{"formula": "CuMn3Br8", "sg": "C2/m", "xc": "HSE06", "calculated lowest direct bandgap [eV]": 0.93}
{"formula": "CdCo2O4", "sg": "Fd-3m", "case": "(211) surface, no spin", "xc": "r²SCAN+U", "remark": "may be polar", "surface formation energy [J m⁻²]": 2.13}
{"formula": "MgTa2O6", "sg": "P42/mnm", "xc": "G₀W₀@r²SCAN, with spin-orbit coupling where it matters, at 300 K", "G0W0 electron density-of-states effective mass [m_e]": 4.34}
{"formula": "Y2AsS", "sg": "R-3m", "xc": "r2SCAN", "enthalpy of formation [eV/atom]": -2.08}
{"formula": "Zr5Sn3", "sg": "P63/mcm", "xc": "r²SCAN+rVV10", "mean atomic volume [Å^3/atom]": 22.6}
{"formula": "Nb5Bi (110)", "sg": "Cmmm", "xc": "r2SCAN", "E_vac − E_F [eV]": 4.24}
{"formula": "Rb2CdSnTe4", "sg": "I-42m", "xc": "r2SCAN", "calculated density [g/cm^3]": 5.06, "decomposition energy (negative if stable) [meV per atom]": -26, "cohesive energy [eV/atom]": 2.66}
{"formula": "In2V2O7", "sg": "C2/m", "xc": "derived from Berry phases for the Born charges (r²SCAN+U)", "largest principal value of Z*(V) [e]": 5.32}